Computed values

GdV6Ge6 in P6/mmm, hexagonal by r2SCAN -> volume per atom 15.4 Å³/atom
Ta4NbSi3 in I4/mcm, tetragonal by r2SCAN -> G 121 GPa, tensile modulus 308 GPa
ZrNi2Rh in P4/mmm, tetragonal, (111) facet by RPA, on RPBE's structures -> E_ads(H) from the RPA -0.82 eV
Fe7Co24Ge in Pm-3m, cubic by r2SCAN -> B0 203 GPa
ordered Hg0.5Cd0.5Te in P-4m2, tetragonal by r2SCAN+rVV10 -> G 13 GPa, tensile modulus 36 GPa
Ag2ZrF7 in Cmcm, orthorhombic by r2SCAN+rVV10 -> maximum on-site magnetic moment 0.63 Bohr magnetons, magnetization 0.00 T, lowest energy among non-FM spin configurations, referenced to FM -7 meV per magnetic atom
OsPtSb6 in C2/m by r2SCAN+rVV10 -> E_form -0.26 eV/atom
Ca3MoO6 in R3 by r2SCAN+rVV10 -> net magnetic moment μ 0.00 μB/atom